α-TiNBr, wavelength: 850, thickness: 1500, diameter: 30, bias: 3, gap: HSE06, bands: hse06, shift: -0.3 by a photodiode's simulation (drift-diffusion from r2SCAN+rVV10 and HSE06, with an input set by hand) (remark: with an input set by hand) => QE (λ = 850 nm) 100 %, saturation current density J_sat 1866.4 A/cm²